Calculations on InMnO3 (P63/mmc, No. 194) with DFT (PBE) yield a heat of formation of -1.6 eV/atom. With revTPSS, we obtain for Pb5C4Ge (R3m) (remark: doubtful: it includes the strain energy of another functional's geometry) a heat of formation of 1.3 eV/atom. With DFT-LDA, we obtain for TeSe5 (C2, No. 5) (ordered, space group C2, 33% unlike pairs) (remark: doubtful: it includes the strain energy of another functional's geometry) a heat of formation of 0.0 eV/atom. Calculations on As2P5Cl3 (Cm) with PET-OMat-S (machine-learned potential) (remark: doubtful: it includes the strain energy of another functional's geometry) yield a heat of formation of -0.1 eV/atom. With DFT (PBEsol), we obtain for LiZnH2 (P4/mmm) a heat of formation of 0.0 eV/atom. With DFT (PBEsol), we obtain for TaNbC2 (P-6m2, No. 187) (ordered, space group P-6m2, 33% unlike pairs) (remark: doubtful: it includes the strain energy of another functional's geometry) a heat of formation of -0.4 eV/atom. Calculations on 4H-GaSe with DFT-LDA (remark: doubtful: it includes the strain energy of another functional's geometry) yield a heat of formation of -0.6 eV/atom. When GaSe (phase not stated) is measured, the formation enthalpy is -146.4 kJ/mol, or -0.7587 eV/atom (298 K). Calculations on Cd4ZnS2Se3 (Imm2) with DFT (PBEsol) yield a heat of formation of -0.6 eV/atom. Calculations on BPO4 (I222) with MACE-MPA-0 (machine-learned potential) (remark: doubtful: it includes the strain energy of another functional's geometry) yield a heat of formation of -2.1 eV/atom. With r2SCAN meta-GGA, we obtain for WMo3N4 (Fdd2, No. 43) a heat of formation of -0.4 eV/atom. With DFT (PBEsol), we obtain for VPtSi (F-43m) a heat of formation of -0.5 eV/atom. With r2SCAN meta-GGA, we obtain for Sn2Ga2S5 (P-3m1, No. 164) (remark: doubtful: it includes the strain energy of another functional's geometry) a heat of formation of -0.5 eV/atom. Calculations on VMoC2 (R-3m) with PET-OMat-S (machine-learned potential) yield a heat of formation of -0.2 eV/atom. Calculations on Na6SnWO8 (P2, No. 3) with r2SCAN meta-GGA (remark: doubtful: it includes the strain energy of another functional's geometry) yield a heat of formation of -2.0 eV/atom. With rVV10, we obtain for YScAlN3 (Amm2, No. 38) (remark: doubtful: it includes the strain energy of another functional's geometry) a heat of formation of -1.5 eV/atom. With MACE-MPA-0 (machine-learned potential), we obtain for spinel MgGa2O4 a heat of formation of -2.3 eV/atom. Calculations on Ba2ZrS4 (I4/mmm, No. 139) with DFT (PBEsol) (remark: doubtful: it includes the strain energy of another functional's geometry) yield a heat of formation of -2.0 eV/atom. With DFT (PBE), we obtain for TaWMo2P4 (Pmm2) a heat of formation of -0.7 eV/atom. With PBE+U, we obtain for BaMn2O4 (Cmcm, No. 63) a heat of formation of -2.3 eV/atom. With DFT-LDA, we obtain for a freestanding sheet of ReSSe a heat of formation of -0.4 eV/atom. Calculations on Cd3SSeTe (P3m1, No. 156) with SevenNet-0 (machine-learned potential) yield a heat of formation of -0.6 eV/atom. Calculations on Pb2YTaF12 (C222, No. 21) with DFT-LDA yield a heat of formation of -3.4 eV/atom. With rSCAN, we obtain for CoCu2Sn (P-6m2, No. 187) (remark: not the ground state; doubtful: it includes the strain energy of another functional's geometry) a heat of formation of 0.5 eV/atom. Calculations on HfTi4CN4 (Imm2, No. 44) with optB88-vdW (remark: doubtful: it includes the strain energy of another functional's geometry) yield a heat of formation of -1.8 eV/atom.